First-principles data

When free-standing 2H-WS2 monolayer with Pb at the W site is calculated with HSE06 (remark: the same atoms are lower as another defect; such sites, shapes and spins missed their lab check), the minimum Pb–S distance for defect charge +1 is 2.60 Å, the net Bader charge of Pb in the +1 charge state is 1.21 e, the minimum Pb–S distance for defect charge 0 is 2.60 Å, the net Bader charge of Pb in the 0 charge state is 1.18 e, the spin magnetic moment per supercell, charge state -1 is 1 Bohr magnetons and the minimum Pb–S distance for defect charge -1 is 2.58 Å.